DFT results

At the DD-PBE0 level, one F atom replacing one O atom in a-InGaZnO4 at a reduced density of 4.75 g/cm³ (mean over sites) (remark: a learned potential made the glass; not checked against measurements) shows a Fermi level, counted upwards from the conduction band minimum, at which the ion takes two electrons and parts into a neutral O vacancy and a distant ion (charge +1) of -0.32 eV.